DFT results

Calculations on B4NpRe (space group Cmmm) with r2SCAN yield a volume of 10.4 Å³ per atom.